optB88-vdW//rev-vdW-DF2 predicts that the reaction CH3C(C)C(CH3)O* + O* → CH3C(C)C(CH2)O* + OH* on the Ru(0001) surface (remark: not checked against measurements) has a reaction energy (each species adsorbed separately) of 0.58 eV.
optB88-vdW//rev-vdW-DF2 gives the dissociation of adsorbed MoOBr3 into adsorbed MoOBr2 and Br on Mo(111) (remark: this method puts whole depositions too far uphill) a reaction energy (each species adsorbed separately) of -1.73 eV.